First-principles data

crystal & symmetry & case & functional & isotropic hyperfine parameter a for ¹¹B [MHz] & b(¹¹B) (A∥ = a + 2b) [MHz] & ¹¹B quadrupolar coupling constant C_Q [MHz] & net unpaired spin inside the atomic Voronoi polyhedron [electrons] \\
\hline
BN & F-43m & Mg on B's site, charge 0, spin 1/2, about C3v symmetry, nucleus: B with 4 N at 1.53 to 1.57 Å, 1.53 Å from the atom with the most spin, mean of 3 alike & PBEsol on HSE06 geometries & -8.12 & 0.87 & 0.29 & 0.002 \\